Calculated properties

compound & space group & case & theory & remark & result \\
\hline
trigonal TeAsCl & P3m1 & - & LDA+SOC & - & mean electron effective mass 0.19 m_e \\
trigonal francium potassium hydride FrK$_2$H$_3$ & P-3m1 & - & HSE03 & - & computed smallest direct gap 3.111 eV \\
O3-NaTiS$_2$ & R-3m & - & LDA & - & density of states within about 0.2 eV of the Fermi level 0.689 states/eV per atom; mean Fermi velocity 2.855 10⁵ m/s \\
In5NP3As & R3m & (11-20) surface, 6.1 Å film & r²SCAN & - & electron affinity 4.33 eV \\
tetragonal intermetallic TiNbWAl & P4mm & (110) face, 9.2 Å film & TM & doubtful: it includes the strain energy of another functional's geometry & surface energy 2.66 J/m2 \\
Sr2Bi2O2S3 & C2/m & (010) surface, 4.0 Å film & HSE & - & computed band gap 3.66 eV \\
rhombohedral intermetallic Ag$_4$Al$_3$ & R3m & neutral Ag-on-Al antisite defect (site 2 of 3), 28-atom cell, Al-rich & HSE & doubtful: it includes the strain energy of another functional's geometry & formation energy 0.41 eV \\
cubic francium thallium chloride FrTlCl$_3$ & Fm-3m & - & r²SCAN & - & lattice constant a 11.21 Å \\
ScZrN2 & R-3m & (10-10) surface, 9.2 Å film & HISS & - & work function 4.09 eV \\
tetragonal Hg$_2$ZnSTe$_2$ & I-4m2 & Cl incorporated on the S sublattice, 1 in 5 & MS-B86bl & doubtful: it includes the strain energy of another functional's geometry & substitution energy -0.31 eV \\
ZnTiN2 & Pna21 & (010) surface, 13.0 Å film & r²SCAN & - & electron affinity 2.47 eV \\
trigonal strontium zinc oxide SrZnO$_2$ & P3$_1$21 & P incorporated on the O sublattice, 1 in 18 & GGA-PBEsol & - & net spin moment of the cell 1 μB \\
tetragonal intermetallic SrCo$_2$Ga$_2$ & I4/mmm & (100) face, 4.1 Å film & HISS & - & density of states within about 0.2 eV of the Fermi level 0.407 states/eV per atom; largest spin moment on one atom 1.996 μB \\
monoclinic intermetallic Mg$_4$PdBi & C2/c & - & GGA-PBEsol & - & computed band gap 0.00 eV \\
trigonal Hg$_4$S$_3$Se & P3m1 & Cl incorporated on the Se sublattice (site 2 of 2), 1 in 6 & HSE & doubtful: it includes the strain energy of another functional's geometry & substitution energy -0.19 eV \\
D022 VPt$_3$ & - & Fe incorporated on the vanadium sublattice, 1 in 9 & r²SCAN & - & lattice constant a 3.866 Å; lattice constant c 7.881 Å; mean distance from the doped site to its 12 nearest neighbours 2.764 Å; change in volume per atom -0.067 % \\